Task: estimate the transition-state theory on r2SCAN+rVV10 result for the reaction Ru(tmm)(CO)3 → Ru(tmm)(CO)2* + CO (Ru(tmm)(CO)3 = tricarbonyl(trimethylenemethane)ruthenium) on dried amorphous SiO2, with strained, exposed Si and 1.4 free OH per nm² (1.45 nm² cell, gas at 10 Pa) (remark: this method missed its lab check on sticking probabilities; a lower path may exist; one patch of a glass that a learned potential made; the slab has a lower form; with estimated vibrations).
Answer: log10 of the net rate per site in s⁻¹ at 150 °C, ignoring competing reactions -15.1, log10 of the net rate per site in s⁻¹ at 250 °C, ignoring competing reactions -12.4, log10 of the net rate per site in s⁻¹ at 350 °C, ignoring competing reactions -10.5 and log10 of the net rate per site in s⁻¹ at 450 °C, ignoring competing reactions -9.2